Calculated properties

At the one-shot HSE06 on r2SCAN+rVV10 orbitals and geometries level, a polar o-phase (Pca21) ZrO2 (010) film with 6 layers of metal ions and vacuum on both sides (polar axis c, with 2 × (O replaced by 2 F) on each face per 27 Å² cell) (remark: not checked against measurements; it may have no barrier to the lower form; only metastable) shows a γ_surf (mean of both faces, relative to the crystal and free HF and H2O at 0 K) of -0.99 J m-2, an energy with respect to the bulk monoclinic (P21/c) phase and isolated HF and H2O molecules at 0 K of -214.7 meV per cation, a total-energy change per oxygen atom of the bare film replaced by 2 F, with uptake of HF and release of H2O (exothermic if negative) of -2.294 eV and a change in ionization potential relative to the bare film (from the bulk VBM, averaged over both surfaces) of 1.19 eV. According to RPBE on rescaled PBEsol geometries, the (734) Mo surface (space group Im-3m) (unreconstructed, vicinal to (211)) (remark: not checked against measurements) has a γ_surf of 2.80 J m-2. In the lab, Mo (bcc, Im-3m) shows a mean surface energy of 2.2 J/m². According to PBEsol on r2SCAN+rVV10 geometries, an unsupported 5-cation-layer HfO2 (100) slab cleaved from the centrosymmetric orthorhombic Pbcn phase (indexed on a 4.9 × 5.7 × 5.2 Å cell, bare) (remark: not checked against measurements) has a γ_surf (mean of both faces) of 1.93 J m-2, an E − E(bulk monoclinic P21/c) of 849.1 meV per cation, a bulk energy difference ΔE, parent phase minus monoclinic (P21/c) phase of 133.1 meV per cation and a magnitude of the vacuum-level offset between the two faces of 0.00 eV. At the r2SCAN+rVV10 level, c-CeO2(110) (fluorite, Fm-3m, free-standing slab, 4 cation layers) (bare) (remark: not checked against measurements) shows a γ_surf (mean of both faces) of 1.40 J m-2, an energy relative to the bulk cubic (fluorite, Fm-3m) phase of 907.8 meV per cation and a magnitude of the vacuum-level offset between the two faces of 0.00 eV. At the PBEsol on r2SCAN+rVV10 geometries level, a free-standing (210) film of 5 cation layers cut from antipolar orthorhombic (Pbca) Hf0.5Zr0.5O2 (indexed on a 10.0 × 5.2 × 5.1 Å cell, Hf and Zr in alternate planes, bare) (remark: not checked against measurements) shows a γ_surf (mean of both faces) of 1.69 J m-2, an E − E(bulk monoclinic P21/c) of 815.5 meV per cation, a bulk energy difference ΔE, parent phase minus monoclinic (P21/c) phase of 41.1 meV per cation and a magnitude of the vacuum-level offset between the two faces of 0.20 eV. At the PBEsol on r2SCAN+rVV10 geometries level, a free-standing GeO2(101) thin film (rutile, P42/mnm, 5 cation layers) (bare) (remark: not checked against measurements) shows a γ_surf (mean of both faces) of 1.61 J m-2, a relative energy E_rel (bulk P42/mnm rutile = 0) of 466.3 meV per cation and a magnitude of the vacuum-level offset between the two faces of 0.00 eV. At the RPBE//rev-vdW-DF2 level, the (011) Ni2Si surface (space group Pnma) (outer planes as cut: Ni2/Ni2/Ni2/Ni2 at depths of 0.0/0.9/1.2/2.0 Å, axes: 5.0 × 3.7 × 7.0 Å) (remark: not checked against measurements) shows a γ_surf (at mid-range chemical potentials) of 2.69 J m-2. At the LDA on r2SCAN+rVV10 geometries level, a free-standing (110) film of 12 cation layers cut from zinc blende (F-43m) AlN (indexed on a 4.4 × 4.4 × 4.4 Å cell, bare) (remark: not checked against measurements) shows a γ_surf (mean of both faces) of 2.59 J m-2, an energy relative to bulk wurtzite (P63mc) of 408.4 meV per cation, an energy of the crystal that it was cut from relative to the bulk wurtzite (P63mc) phase of 45.3 meV per cation and a magnitude of the vacuum-level offset between the two faces of 0.00 eV. At the r2SCAN on r2SCAN+rVV10 geometries level, a free-standing (01-12) film of 7 cation layers cut from α (corundum, R-3c) Ga2O3 (indexed on a 5.0 × 5.0 × 13.4 Å cell, bare) (remark: not checked against measurements) shows a γ_surf (mean of both faces) of 1.72 J m-2, an energy relative to the bulk β (C2/m) phase of 437.1 meV per cation, an energy of the crystal that it was cut from relative to the bulk β (C2/m) phase of 28.6 meV per cation and a magnitude of the vacuum-level offset between the two faces of 1.33 eV. At the r2SCAN+rVV10//rev-vdW-DF2 level, the (311) NiSi2 surface (space group Fm-3m) (outer planes as cut: Si/Ni/Si/Si at depths of 0.0/0.4/0.8/1.6 Å) (remark: not checked against measurements) shows a γ_surf of 1.66 J m-2. According to r2SCAN on r2SCAN+rVV10 geometries, a free-standing brookite TiO2(111) slab with 3 cation layers (indexed on a 9.2 × 5.4 × 5.1 Å cell, bare) (remark: not checked against measurements) has a γ_surf (mean of both faces) of 0.98 J m-2 and a magnitude of the vacuum-level offset between the two faces of 0.00 eV. At the r2SCAN+rVV10//rev-vdW-DF2 level, the (100) RhSi surface (space group Pnma) (outer planes as cut: Rh2/Si/Si/Rh2 at depths of 0.0/1.0/1.8/2.8 Å, axes: 5.6 × 3.1 × 6.4 Å) (remark: not checked against measurements) shows a γ_surf (at mid-range chemical potentials) of 3.29 J m-2. According to r2SCAN+rVV10, an isolated GaN(0001) slab of 6 cation planes built from the P6_3mc wurtzite phase (2×2 cell, with 3 × (NH2⁻ added on the positive face and H⁺ added on the negative face) per 35 Å² cell) (remark: not checked against measurements) has a γ_surf (mean of both faces, relative to the crystal and free NH3 at 0 K) of 0.56 J m-2, a relative energy (bulk P63mc wurtzite plus free NH3 at 0 K set to zero) of 102.2 meV per cation and an adsorption energy ΔE_ads of NH3 on the bare slab, normalized per pair of surface charges added (negative if stabilizing) of -4.308 eV. According to RPBE//rev-vdW-DF2, the (10-10) surface of TaSi2 (space group P6422) (outer planes as cut: Si/Si2/Ta/Si2 at depths of 0.0/0.7/1.3/2.0 Å) (remark: not checked against measurements) has a γ_surf (at mid-range chemical potentials) of 1.98 J m-2. At the RPBE//rev-vdW-DF2 level, the (110) NiSi surface (space group Pnma) (outer planes as cut: Si/Ni2/Si/Si at depths of 0.0/0.5/1.0/1.4 Å, axes: 5.2 × 3.4 × 5.6 Å) (remark: not checked against measurements) shows a γ_surf of 1.71 J m-2. At the LDA on r2SCAN+rVV10 geometries level, a free-standing (10-10) film of 4 cation layers cut from wurtzite (P63mc) ZnO (bare) (remark: not checked against measurements) shows a γ_surf (mean of both faces) of 1.13 J m-2, an energy relative to bulk wurtzite (P63mc) of 296.1 meV per cation and a magnitude of the vacuum-level offset between the two faces of 0.01 eV.